With r2SCAN, we obtain for Sn2Ge2SeTe3 (Cm) (+1.5% uniaxial strain along [001], other dimensions held) a mean distance to the nearest neighbour of 2.826 Å, a shortest distance from Ge to its first shell of neighbours of 2.812 Å and a longest distance from Ge to its first shell of neighbours of 3.464 Å.
Calculations on 2H-WSSe (P63mc) (+3.6% shear strain between [0001] and [11-20]) with PBE+D3(BJ) yield a mean distance to the nearest neighbour of 2.449 Å, a shortest distance from Se to its first shell of neighbours of 2.528 Å and a longest distance from Se to its first shell of neighbours of 2.533 Å.
With r2SCAN, we obtain for Zn4SSe2Te (P3m1, trigonal) (biaxially strained by +2.4% in the (0001) plane, cell otherwise fixed) a mean distance to the nearest neighbour of 2.466 Å, a shortest distance from Se to its first shell of neighbours of 2.480 Å and a longest distance from Se to its first shell of neighbours of 2.511 Å.
Calculations on NaLaAg2Zn2 (Cm) (+1.6% uniaxial strain along [010], other dimensions held) with PBEsol yield a mean distance to the nearest neighbour of 2.776 Å, a shortest distance from La to its first shell of neighbours of 3.086 Å and a longest distance from La to its first shell of neighbours of 3.810 Å.
With LDA, we obtain for Ge3Si7 (Cm, monoclinic) (under +3% shear between [001] and [010]) a mean distance to the nearest neighbour of 2.346 Å, a shortest distance from Si to its first shell of neighbours of 2.336 Å and a longest distance from Si to its first shell of neighbours of 2.383 Å.
With PBE, we obtain for ZrTiTa2Ir4Si4 (Pm, monoclinic) (biaxially strained by -3% in the (001) plane, cell otherwise fixed) a mean distance to the nearest neighbour of 2.468 Å, a shortest distance from Ti to its first shell of neighbours of 2.614 Å and a longest distance from Ti to its first shell of neighbours of 2.970 Å.
Calculations on YCu2GaO4 (P-3m1, trigonal) (in the unit cell of ScCu2GaO4) with PBEsol yield a mean distance to the nearest neighbour of 1.858 Å and a mean distance from the Y site to its 6 nearest neighbours of 2.148 Å.
Calculations on cubic BAs (F-43m) (+1.12% shear strain between [001] and [110]) with PBEsol yield a mean distance to the nearest neighbour of 2.062 Å, a shortest distance from As to its first shell of neighbours of 2.062 Å and a longest distance from As to its first shell of neighbours of 2.076 Å.